Calculated properties

| Crystal | Symmetry | System | Theory | Result |
|---|---|---|---|---|
| ordered Mg0.25Cd0.25Zn0.25Hg0.25Te | Pmm2, orthorhombic | uniaxial strain ∥ [010]: -2% | mBJ | directionally averaged hole effective mass (harmonic mean) 0.352 m₀ |
| CsAgCdTe2 | I-4m2 | - | DFT (PBEsol) | directionally averaged hole effective mass (harmonic mean) 0.353 m₀; isotropic shear modulus μ (Hill approximation) 5.18 GPa; Young's modulus E in the Hill approximation 14.49 GPa; elastic stiffness constant C11 53.75 GPa; elastic stiffness constant C12 9.51 GPa |
| SrTi3O7 | P21/m, monoclinic | - | DFT (PBEsol) | directionally averaged hole effective mass (harmonic mean) 2.189 m₀ |
| Zn2CdS3 | Cmc21 | - | DFT (PBEsol) | directionally averaged hole effective mass (harmonic mean) 0.394 m₀ |